Calculated properties

α-In2Se3-type Al2SeTe2 QL, atomic order Te-Al-Se-Al-Te (bottom first), in a form with sixfold metals and the middle anion off-centre, on the polar form's lattice; DFT-PBEsol (remark: not checked against measurements; the gap closes away from the polar form, so it's sensitive to the k-mesh); energy relative to the polar phase: 169.51 meV per 5-atom cell
an α-In2Se3-type monolayer of AlGaSeTe2 (Te-Al-Se-Ga-Te from the bottom), the polar form is the one with its fourfold metal below, in a form with sixfold metals and the middle anion off-centre, on its own relaxed lattice; DFT-PBEsol (remark: not checked against measurements; the gap closes away from the polar form, so it's sensitive to the k-mesh; the polar form is unstable); energy relative to the polar phase: 0.29 meV per 5-atom cell